DFT results

Formula  Case  Theory  a [Å]  Average nearest-neighbour interatomic distance [Å]  Thickness d from the bottommost to the topmost atom [Å]  avg. distance from Te to its 3 NNs [Å]  avg. distance from Se to its 3 NNs [Å]
ZrTeSe  sheet  DFT (PBEsol)  3.803  2.742  3.728  2.881  2.676